DFT results

With PBEsol, we obtain for an atomically thin sheet of ordered HfSnSe<sub>0.5</sub>S<sub>1.5</sub>Te<sub>2</sub> a formation energy of -0.6 eV per atom. Calculations on the (100) face of laurionite-type HPbOBr (3.6-Å-thick slab) with r2SCAN yield a surface energy of 0.3 J/m².